DFT results

formula, functional, remark, 0 K thermochemical limit for the reaction [eV]
electron-induced heterolytic dissociation LaCl3(C2H4) → LaCl3⁻ + C2H4⁺ in the gas phase, B2GP-PLYP-D3(BJ)//ωB97X-D3(BJ), not checked against measurements, 9.56
SiFBr + F⁻ channel of DEA to gaseous SiF2Br, r2SCAN-D4//ωB97X-D3(BJ), not checked against measurements, 1.57